Computed values

| Compound | Symmetry | Case | Theory | Remark | Result |
|---|---|---|---|---|---|
| Sr2PtH4 | I4/mmm | Co substituting for Pt, 1 in 5 | hybrid DFT (HSE06) | doubtful: it includes the strain energy of another functional's geometry | substitution energy E_sub 2.07 eV |
| IrRuO4(0 1 0) slab | Cmmm, orthorhombic | 6.3 Å film | LDA (VWN) | - | near-Fermi-level density of states (DOS, window half-width ≈ 0.2 eV) 0.600 states/eV per atom |
| ZrNbSe2Te2 | P2/m | Cl substituting for Te, 1 in 8 | HSE06+D3(BJ) | - | substitution energy E_sub -1.41 eV |
| Ba2CuGeSi2 | Fmmm | neutral Cu vacancy, 24-atom cell, from the pure elements | hybrid DFT (HSE06) | doubtful: it includes the strain energy of another functional's geometry | formation energy 1.21 eV |
| Cu12Ca | C2/m, monoclinic | neutral point defect Va_Cu (site 1 of 3), 26-atom cell | DFT (r2SCAN) | - | mean outward displacement of first-shell atoms from the defect site -0.042 Å; maximum host-atom displacement Δr_max 0.114 Å |
| Nb5SrO8 | P4/m, tetragonal | neutral point defect B_i, 28-atom cell, from the pure elements | OFR2 | doubtful: it includes the strain energy of another functional's geometry | formation energy 0.00 eV |
| Ta2Pt3S2Se8 | P-1 | Sb substituting for Ta, 1 in 4 | rVV10 | - | near-Fermi-level density of states (DOS, window half-width ≈ 0.4 eV) 0.283 states/eV per atom |
| rutile VO2 | P42/mnm | - | EV93 | - | near-Fermi-level density of states (DOS, window half-width ≈ 0.4 eV) 0.509 states/eV per atom; spin polarisation of the electronic states near the Fermi level 97.13 %; maximum local spin moment 1.102 μ_B |
| ThCs2I2Br4 | I4/mmm, tetragonal | - | DFT (PBEsol) | doubtful | mh* (harmonic average over directions) 1.151 m0 |
| BiAgPdNi5 | Amm2, orthorhombic | - | hybrid DFT (HSE06) | doubtful: the cell isn't fully relaxed | cell volume per atom 14.2 Å³ per atom |
| AgCa2TeO6 | P1, triclinic | point defect S_O (site 4 of 6), 1 in 18 | DFT (PBEsol) | doubtful | substitution energy E_sub 2.27 eV |
| Cr2MnTeO8 | Cmmm, orthorhombic | - | DFT (r2SCAN) | not the ground state; doubtful: the average over energy may be far from the value at the Fermi level itself, and can even change the other way | spin polarisation of the electronic states near the Fermi level 90.13 % |
| Co2CaB2N(1 0 0) slab | I4/mmm, tetragonal | 6.9 Å film | rMS-RPBEl | doubtful: it includes the strain energy of another functional's geometry | surface energy per unit area 1.90 J/m^2 |
| SnTi2Mg | P4/mmm, tetragonal | neutral point defect Va_Mg, 32-atom cell | hybrid DFT (HSE06) | - | near-Fermi-level density of states (DOS, window half-width ≈ 0.4 eV) 0.652 states/eV per atom |
| Mn2FeSn | F-43m | - | DFT (PBEsol) | doubtful | bulk elastic modulus 155 GPa |
| Al2Pt3Nb(1 0 1) slab | P4/mmm, tetragonal | 10.9 Å film | DFT (r2SCAN) | - | work function 4.49 eV |